{"formula": "LiAlSn₂As₄", "sg": "I-4", "case": "gap: G0W0, wavelength: 589, thickness: 100", "xc": "r²SCAN+rVV10 with independent particles and G0W0's gap", "polarization anisotropy of the absorption onset [eV]": 0.05, "α at λ = 589 nm [per μm]": 5.64, "photovoltaic efficiency limit for an absorber thickness of 100 nm [%]": 19.7, "electronic contribution to the relative permittivity at the independent-particle level": 9.95}
{"formula": "Bi₃SI₃", "sg": "P2₁/m", "xc": "r²SCAN+rVV10", "net spin moment [μB per atom]": 0.00}